Calculated properties

Within HSE06, the (110) surface of Tl2Cu2GeTe4 (Fmm2) (16.5 Å film) is found to have a calculated smallest direct gap of 1.213 eV.
The (100) surface of CsRb4Br5 (Immm) (9.8 Å film) was studied in HSE06, where its calculated smallest direct gap equals 4.827 eV.
Within HSE06, a (11-20)-oriented Ga3AlPSb3 surface (P3m1, no. 156) (4.2 Å thick film) is found to have a calculated smallest direct gap of 2.129 eV.
Within PBEsol+D3, a (100)-oriented Ga3NP2 surface (I-4m2, no. 119) (5.5 Å thick film) is found to have a calculated smallest direct gap of 0.435 eV.